Computed values

r2SCAN meta-GGA run on BeCu2PbS4 (beryllium copper lead sulfide) in No. 121 finished: density ρ = 5.126 g cm⁻³, mean NN distance = 2.225 Å, unit cell dimension a = 5.384 Å, cell parameter along the c axis = 10.54 Å, average distance from the Pb site to its 4 nearest neighbors = 2.613 Å
PBEsol+DMFT run on Hf-Mo-Fe compound Hf2Mo3Fe in No. 166 finished: largest lasting magnetic moment of any d shell in the paramagnetic regime = 0.778 Bohr magnetons, highest instantaneous on-site magnetic moment of the d electrons = 1.983 Bohr magnetons, quasiparticle mass enhancement factor m*/mb = 1.476
DFT (PBEsol) run on Hf-Cr-Zn compound HfCr4Zn3 in No. 123 (remark: not the ground state) finished: second-order elastic constant C13 = 83.55 GPa, second-order elastic constant C33 = 154.1 GPa, second-order elastic constant C44 = 88.06 GPa, highest spin magnetic moment among all atomic sites = 3.121 Bohr magnetons, Poisson's ratio νH in the Hill approximation = 0.257, longitudinal wave velocity of the polycrystalline aggregate = 4.919 km s⁻¹
DFT (PBEsol) run on Mn-Cu-Al compound MnCu4Al5 in No. 123, on the lattice of MnCu4Zn5 finished: mean density of states in a window of roughly ±0.2 eV centred on EF = 0.413 states/eV per atom, highest spin magnetic moment among all atomic sites = 2.144 Bohr magnetons, mL (most magnetic element) = 0.020 Bohr magnetons